DFT results

gaseous RhCl3, name: rhodium trichloride by r2SCAN-D4//ωB97X-D3(BJ) (remark: not checked against measurements; a ground state's spin is unsure) → ionisation energy (vertical) 9.66 eV, adiabatic IP 9.42 eV, EA_v 2.89 eV, electron affinity (adiabatic) 3.94 eV
neutral Al atom interacting with a neutral Fe atom in vacuum, lowest state found, referenced to the free atoms by scalar-relativistic MP2 (remark: not checked against measurements; less sure, as one determinant describes the pair poorly) → pair interaction energy at an interatomic distance of 1.1 Å 34.45 eV, pair interaction energy at an interatomic distance of 1.2 Å 21.46 eV, pair interaction energy at an interatomic distance of 1.3 Å 13.52 eV, pair interaction energy at an interatomic distance of 1.8 Å 1.448 eV
surface reaction BF_ads + H_ads → HF_ads + B_ads on Mo(321) by r2SCAN+rVV10//rev-vdW-DF2 (remark: not checked against measurements) → reaction energy relative to isolated adsorbed species, without coadsorbate interactions 1.71 eV
fragmentation pathway [GeHF3]⁺ → GeF3 + [H]⁺ (gas phase) by ωB97M-V//ωB97X-D3(BJ) (remark: not checked against measurements) → dissociation energy D_0 3.78 eV
Si(100)-(2×1), with one H on each dimer atom, reaction Si-H* + InMe3 → Si-InMe2* + CH4 (ligand exchange on a hydrogen-ended surface), 1.18 nm² cell by RPBE//r2SCAN+rVV10 (remark: not checked against measurements) → adsorption energy of the reactant before it reacts (negative values mean binding) 0.27 eV, energy of the separated products relative to the separated reactants -0.88 eV, reaction energy ΔE, separated reactants → adsorbed products (before desorption) -0.66 eV, energy cost of desorbing the gaseous product from the surface -0.21 eV
N on O's site in amorphous In-Zn oxide (In:Zn = 2:1), at an O site originally bonded to In at 2.10 Å, In at 2.18 Å, In at 2.26 Å, In at 2.26 Å by HSE06 (relaxed in HSE06) (remark: a learned potential made the glass; not checked against measurements, and a related check on crystals missed; one site in one model) → effective electron–electron correlation energy U -0.68 eV
the reaction CH3CH* → CH3C* + H* on Si-terminated Mo3Si(110) by harmonic transition-state theory on RPBE//rev-vdW-DF2 → base-10 logarithm of the forward reaction rate constant in s⁻¹ at 200 °C 9.0, base-10 logarithm of the forward reaction rate constant in s⁻¹ at 300 °C 9.7, base-10 logarithm of the forward reaction rate constant in s⁻¹ at 400 °C 10.2, log10 of the backward rate constant in site⁻¹ s⁻¹ at 300 °C and unit coverages 11.8
near-interface dangling-bond defect on a Si atom bonded to three O atoms, in SiO2 on (001) silicon (model 2), 2.6 Å into the amorphous SiO2 from interface 1, total charge 0, reaction: Si-H + HF → Si-F + H2 by r2SCAN (remark: one path at one site in one model; not checked against measurements) → E(initial) w.r.t. isolated passivated site (q = 0) + gas-phase HF -0.26 eV, E(TS) w.r.t. isolated passivated site (q = 0) + gas-phase HF 1.26 eV, energy of the final configuration relative to an isolated uncharged passivated centre and one HF molecule in vacuum -1.52 eV, ΔE_rxn (separated reactants → separated products) -1.52 eV
gas-phase reaction InH2 → InH + H by a collision-limit estimate on ωB97M(2)//PBE0-D3(BJ) (remark: not checked against measurements) → common logarithm of an upper bound on the high-pressure-limit rate constant in s⁻¹ at 200 °C -0.6, common logarithm of an upper bound on the high-pressure-limit rate constant in s⁻¹ at 300 °C 2.2, common logarithm of an upper bound on the high-pressure-limit rate constant in s⁻¹ at 400 °C 4.1
the aqueous cleavage of the Y-O bond of Y(OH)2(H2O)-OSi(OH)3 (a cluster model of a silicate of Y) by water, 3 further explicit waters, in pure water, hydrolysis by LC-ωPBE-D3(BJ)/SMD//B3LYP-D4 (remark: this method missed its lab check; includes the metal's uptake of water; the metal may hold too few waters; forms with a further bridge, which can be much lower, were left out) → free energy of the pre-reaction complex with respect to the isolated reactants at 25 °C -39.6 kJ/mol, free energy barrier to Y–O bond breaking measured from the isolated reactants at 25 °C 5.9 kJ/mol, ΔG(separated reactants → product complex) at 25 °C -22.8 kJ/mol
amorphous mixed oxide of indium, gallium and zinc in the atomic proportions 2:1:1, O atom (bonded to 2 In, 1 Ga and 1 Zn; 3.95 Å from the defect) at an O vacancy holding two H (charge 0; as two H on metals; the missing O was bonded to 4 In; nearest metals In at 1.9 Å, In at 2.4 Å, In at 2.6 Å, In at 3.5 Å and In at 3.6 Å) by r2SCAN (remark: not checked against measurements; a learned potential made the glass; includes a lasting rearrangement of the glass; with the core hole its sign may differ) → initial-state O 1s core-level shift (CLS) from the mean O binding energy in the defect-free film 0.16 eV, initial-state O 1s core-level shift (CLS) from the same atom's binding energy in the pristine structure -0.35 eV
SiOCN glass (H atomic fraction 11%, model stoichiometry Si40O40N18C10H14), one H2O molecule, lowest-energy site in one cell, centered 1.99 Å from the nearest atom of the pristine glass, shortest contact H–N 1.83 Å by PBE0-D3(BJ) on r2SCAN+rVV10 geometries (remark: not checked against measurements; the glass is a bond-switching model; for the intact gas, which may also react with the glass) → dissolution energy (referenced to the free gas, negative if favorable) -0.74 eV
(Al,Ti):HfO2, tetragonal P42/nmc, 6.25% Al plus 3.12% Ti cation-site substitution with compensating vacancies on 1.56% of O sites, fully relaxed, single Hf29Al2TiO63 SQS by r2SCAN (remark: not checked against measurements; the tetragonal cell is distorted, and is tetragonal only on average) → calculated electronic band gap (counting any defect levels) 3.54 eV
hydroxylated α-Al2O3(0001), with 15.3 bridging OH per nm², Cl atom (bonded to Si; accepting 2 H bonds from O; one of 2 alike) of intact adsorbed SiH2Cl2, coverage 0.73 per nm² by PBEsol ΔSCF on r2SCAN+rVV10 geometries (remark: its lab check passed, but had no case like this; a bond of the surface opens) → Cl 2p3/2 binding energy (referenced to the vacuum level of the adsorbate-free surface, calibrated to one measured line) 202.88 eV
perovskite-structured CaTiO3, (001) film at -2% biaxial strain, space group Pm, pseudocubic axes a ≤ b, single domain at 0 K and fixed strain by LDA (remark: the same calculation in r2SCAN+rVV10 missed its lab check; functionals disagree over twofold along one direction; the cell is polar, so this may be a frozen ferroelectric's response; r2SCAN+rVV10 overestimates undoped CaTiO3's permittivity) → Tr(ε_static)/3 90.9, static out-of-plane permittivity 140, static dielectric tensor component εaa 64.2, εb(0) 68.4, εc(0) 140
W (wolfram) (space group Im-3m), free-standing 3.01 nm thick (100) film, 19 ML thick by PBEsol on rescaled r2SCAN geometries (remark: this method missed its lab check on elements' work functions) → WF 4.20 eV